When Co$_5$Be$_4$Al (P4/mmm) is calculated with r2SCAN, the formation enthalpy is -0.23 eV per atom.

When Ba$_{20}$Bi$_3$Sc$_8$O$_{28}$ (Pmmm) is calculated with r2SCAN, the formation enthalpy is -3.00 eV per atom.

We ran r2SCAN on La$_4$Ga$_2$O$_9$ cuspidine and found that its formation enthalpy is -3.22 eV per atom.

When InGa$_3$Se$_5$ (C2) is calculated with r²SCAN+rVV10, the formation enthalpy is -0.62 eV per atom.

When Er$_2$RhSi$_3$ (C222$_1$) is calculated with r²SCAN+rVV10, the formation enthalpy is -0.95 eV per atom.

We ran r²SCAN+rVV10 on B$_2$TeF$_6$ (C2) and found that its formation enthalpy is -2.67 eV per atom.

We ran PBEsol on KZr$_2$O$_2$N (P$\bar{3}$m1) and found that its formation enthalpy is -2.37 eV per atom.

When Ni(BF$_4$)F (P4/n) is calculated with r²SCAN+U+rVV10, the formation enthalpy is -2.71 eV per atom.

We ran r2SCAN on Sc$_3$TiTa$_4$C$_8$ (R$\bar{3}$m) and found that its formation enthalpy is -0.85 eV per atom.

We ran r2SCAN on bismuth indate (Pnma) and found that its formation enthalpy is -1.52 eV per atom.

We ran r2SCAN on In$_{17}$RuNbMo$_2$O$_{36}$ (P1) and found that its formation enthalpy is -1.86 eV per atom.

We ran r2SCAN on Ir$_3$BeGa$_2$ (P4mm) and found that its formation enthalpy is -0.51 eV per atom.

When La$_2$Mn$_2$O$_3$Se$_2$ (I4/mmm) is calculated with HSE06, the formation enthalpy is -2.49 eV per atom.

We ran r2SCAN on FeIr$_3$ (P6$_3$/mmc) and found that its formation enthalpy is -0.07 eV per atom.

We ran PBEsol on Ti$_2$Mo$_2$SiB$_6$ (Cmmm) and found that its formation enthalpy is -0.81 eV per atom.

We ran r2SCAN on HgMnTeO$_6$ (P312) and found that its formation enthalpy is -1.26 eV per atom.

We ran r2SCAN on Ba$_2$Sc$_8$In$_2$Ga$_2$O$_3$ (I4/mmm) and found that its formation enthalpy is -1.50 eV per atom.

When Zr$_6$Co$_5$Bi$_6$ (P$\bar{4}$m2) is calculated with r2SCAN, the formation enthalpy is -0.39 eV per atom.

In experiments on CsNO2 (Pm-3m), the formation enthalpy is -85 kcal/mol (298 K). We ran r2SCAN on CsNO2 (P42/ncm) and found that its formation enthalpy is -0.99 eV per atom.

When Ba$_2$Cu$_3$O$_6$ (P42$_1$2) is calculated with r2SCAN, the formation enthalpy is -1.57 eV per atom.

We ran r²SCAN+rVV10 on Tl4Al2SiTe2S5 (P-1) and found that its formation enthalpy is -0.75 eV per atom.

When SrCaSc$_2$Sb$_2$S$_2$ (I4/mmm) is calculated with r2SCAN, the formation enthalpy is -1.62 eV per atom.

When KTlLa$_4$O$_4$Te$_3$ (P4/mmm) is calculated with r2SCAN, the formation enthalpy is -2.68 eV per atom.

We ran HSEsol on ordered In$_{0.5}$Al$_{0.5}$P (Pna2$_1$) and found that its formation enthalpy is -0.51 eV per atom.